compound, symmetry, method, E_above_hull [meV atom⁻¹], cohesive energy of the solid [eV atom⁻¹], ρ [g cm⁻³], SOC-corrected formation energy [eV atom⁻¹]
AgIrBr4, C2/m, r2SCAN+rVV10, 37, 3.15, 6.75, -0.364